Compound; Space group; Method; Computed VBM–CBM gap [eV]
CaGaSiH; P3m1, #156; HSE06; 0.6
ordered ZnTe0.75S0.25; P-43m, #215; PBEsol; 1.0
ordered Sr0.5Ca0.5; P4/mmm, #123; PBEsol; 0.0
CsCl-type MgRh; Pm-3m; MS2; 0.0